r2SCAN+rVV10 predicts that a 2-atom Bi cluster on Cu(111) (lowest flat-lying form) has a shortest Bi-Bi internuclear distance in the cluster of 3.11 Å, a closest contact with a surface Cu atom of 2.63 Å, a Σq_Bader over the cluster atoms of 0.25 e, a sum of the Hirshfeld spin moments of the cluster atoms of 0.0 μB and an adhesion energy of the cluster to the support, without cluster relaxation energy (positive = attractive) of 4.57 eV.

r2SCAN+rVV10 gives a 4-atom Bi cluster on W(110) (lowest flat-lying form) a shortest Bi-Bi internuclear distance in the cluster of 3.24 Å, a closest contact with a surface W atom of 2.76 Å, a Σq_Bader over the cluster atoms of -0.48 e, a sum of the Hirshfeld spin moments of the cluster atoms of 0.0 μB and an adhesion energy of the cluster to the support, without cluster relaxation energy (positive = attractive) of 13.16 eV.

PBEsol predicts that Bi_6 on bare β-Mo₂N-type tetragonal W₂N(001) (lowest-energy 3D or upright configuration) (remark: the surface is metastable, as it has a lower form) has a shortest Bi-Bi internuclear distance in the cluster of 2.86 Å, a closest contact with a surface W atom of 2.93 Å, a Σq_Bader over the cluster atoms of -0.70 e, a sum of the Hirshfeld spin moments of the cluster atoms of 0.0 μB and an adhesion energy of the cluster to the support, without cluster relaxation energy (positive = attractive) of 14.30 eV.

PBEsol gives Bi6 cluster on Ti(0001) (lowest-energy structure lying parallel to the surface) (remark: the program warned about an electronic state; the slab's magnetism may be an artefact) a shortest Bi-Bi internuclear distance in the cluster of 3.35 Å, a closest contact with a surface Ti atom of 2.83 Å, a sum of the Hirshfeld spin moments of the cluster atoms of 0.0 μB and an adhesion energy of the cluster to the support, without cluster relaxation energy (positive = attractive) of 18.43 eV.

r2SCAN+rVV10 gives adsorbed Bi cluster of size n = 5 on Si(111) whose top Si atoms each carry one H (lowest-energy 3D or upright configuration) a shortest Bi-Bi internuclear distance in the cluster of 2.96 Å, a closest contact with a surface H atom of 3.07 Å, a Σq_Bader over the cluster atoms of 0.12 e, a sum of the Hirshfeld spin moments of the cluster atoms of 0.9 μB and an adhesion energy of the cluster to the support, without cluster relaxation energy (positive = attractive) of 0.59 eV.

r2SCAN+rVV10 gives a 6-atom Bi cluster on Ru(0001) (lowest heaped or upright form) (remark: the program warned about an electronic state) a shortest Bi-Bi internuclear distance in the cluster of 2.81 Å, a closest contact with a surface Ru atom of 2.64 Å, a Σq_Bader over the cluster atoms of 0.77 e, a sum of the Hirshfeld spin moments of the cluster atoms of 0.0 μB and an adhesion energy of the cluster to the support, without cluster relaxation energy (positive = attractive) of 10.46 eV.